FeTh₂S₅ [C2/c] / r²SCAN / highest phonon frequency: 348 cm-1 / highest longitudinal phonon frequency at gamma: 344 cm-1 / mean phonon frequency: 184 cm-1 / Debye temperature of the mean phonon frequency: 353 K / widest phonon gap: 0 cm-1 / zero point energy: 34.2 meV/atom